DFT results

YZr<sub>2</sub>Ru<sub>3</sub> in P4/mmm by r2SCAN meta-GGA -> elongation of the equilibrium shape 1, flatness of the equilibrium shape 1.07, share of the equilibrium shape on its main form of face 21 %, mean surface energy of the equilibrium shape 2.186 J/m², formation energy of a 5 nm particle -0.312 eV per atom, sphericity of the equilibrium shape 0.97
BaMnSbF in P4/nmm by r2SCAN+rVV10 -> elongation of the equilibrium shape 1, flatness of the equilibrium shape 1.11, share of the equilibrium shape on its main form of face 40 %, mean surface energy of the equilibrium shape 0.81 J/m², formation energy of a 5 nm particle -1.946 eV per atom, sphericity of the equilibrium shape 0.94
GaGe2Sb in I-42d by r2SCAN+rVV10 -> elongation of the equilibrium shape 1, flatness of the equilibrium shape 1.06, mean surface energy of the equilibrium shape 0.839 J/m², formation energy of a 5 nm particle 0.179 eV per atom, sphericity of the equilibrium shape 0.94
Fe<sub>6</sub>Ga<sub>2</sub>C in P4/mmm by r2SCAN meta-GGA -> elongation of the equilibrium shape 1, flatness of the equilibrium shape 1.11, share of the equilibrium shape on its main form of face 25 %, mean surface energy of the equilibrium shape 2.02 J/m², formation energy of a 5 nm particle 0.180 eV per atom, sphericity of the equilibrium shape 0.94
Zr<sub>5</sub>O<sub>2</sub> in C2/c by r2SCAN meta-GGA -> elongation of the equilibrium shape 1.06, flatness of the equilibrium shape 1.029, share of the equilibrium shape on its main form of face 23 %, mean surface energy of the equilibrium shape 1.82 J/m², formation energy of a 5 nm particle -1.468 eV per atom, sphericity of the equilibrium shape 0.95
M-fergusonite dysprosium tantalate by r2SCAN meta-GGA -> elongation of the equilibrium shape 1.17, flatness of the equilibrium shape 1.37, share of the equilibrium shape on its main form of face 32 %, mean surface energy of the equilibrium shape 1.12 J/m², formation energy of a 5 nm particle -3.464 eV per atom, sphericity of the equilibrium shape 0.905
Sc<sub>2</sub>Co<sub>3</sub>Si in P6<sub>3</sub>/mmc by r2SCAN meta-GGA -> elongation of the equilibrium shape 1, flatness of the equilibrium shape 1.068, share of the equilibrium shape on its main form of face 36 %, mean surface energy of the equilibrium shape 2.00 J/m², formation energy of a 5 nm particle -0.300 eV per atom, sphericity of the equilibrium shape 0.96
BiIn<sub>4</sub>Se<sub>3</sub> in I4/mmm by r2SCAN+rVV10 -> elongation of the equilibrium shape 1, flatness of the equilibrium shape 1.04, share of the equilibrium shape on its main form of face 31 %, mean surface energy of the equilibrium shape 0.45 J/m², formation energy of a 5 nm particle -0.343 eV per atom, sphericity of the equilibrium shape 0.97
ZrTaN in P4/nmm by r2SCAN meta-GGA -> elongation of the equilibrium shape 1, flatness of the equilibrium shape 1.132, share of the equilibrium shape on its main form of face 41 %, mean surface energy of the equilibrium shape 2.08 J/m², formation energy of a 5 nm particle -1.014 eV per atom, sphericity of the equilibrium shape 0.87
ZrOsGe in P-62m by r2SCAN meta-GGA -> elongation of the equilibrium shape 1, flatness of the equilibrium shape 1.12, mean surface energy of the equilibrium shape 1.895 J/m², formation energy of a 5 nm particle -0.430 eV per atom, sphericity of the equilibrium shape 0.92
Ru7IrO16 in Immm by r2SCAN meta-GGA -> elongation of the equilibrium shape 1.11, flatness of the equilibrium shape 1.02, mean surface energy of the equilibrium shape 1.48 J/m², formation energy of a 5 nm particle -1.036 eV per atom, sphericity of the equilibrium shape 0.90
smithsonite (ZnCO3) in R-3c by r2SCAN+rVV10 -> elongation of the equilibrium shape 1, flatness of the equilibrium shape 1.48, share of the equilibrium shape on its main form of face 92 %, mean surface energy of the equilibrium shape 0.70 J/m², formation energy of a 5 nm particle -1.564 eV per atom, sphericity of the equilibrium shape 0.81
Ga<sub>2</sub>BiTe in P4/mmm by r2SCAN+rVV10 (remark: with most of the surface rearranged) -> elongation of the equilibrium shape 1, flatness of the equilibrium shape 1.2, mean surface energy of the equilibrium shape 0.42 J/m², formation energy of a 5 nm particle 0.039 eV per atom, share of the equilibrium shape on {001} 0.0 %
SrSc4Si5O17 in P21/m by r2SCAN+rVV10 -> elongation of the equilibrium shape 1.23, flatness of the equilibrium shape 1.13, share of the equilibrium shape on its main form of face 24 %, mean surface energy of the equilibrium shape 1.58 J/m², formation energy of a 5 nm particle -3.310 eV per atom, sphericity of the equilibrium shape 0.925
Na2Mn2S3 in C2/c by r2SCAN+rVV10 -> elongation of the equilibrium shape 1.12, flatness of the equilibrium shape 1.148, share of the equilibrium shape on its main form of face 28 %, mean surface energy of the equilibrium shape 0.57 J/m², formation energy of a 5 nm particle -1.138 eV per atom, sphericity of the equilibrium shape 0.90
K<sub>2</sub>HgTe<sub>2</sub> in Ibam by r2SCAN+rVV10 (remark: with most of the surface rearranged) -> elongation of the equilibrium shape 1.005, flatness of the equilibrium shape 1.15, share of the equilibrium shape on its main form of face 28 %, mean surface energy of the equilibrium shape 0.26 J/m², formation energy of a 5 nm particle -0.806 eV per atom, sphericity of the equilibrium shape 0.92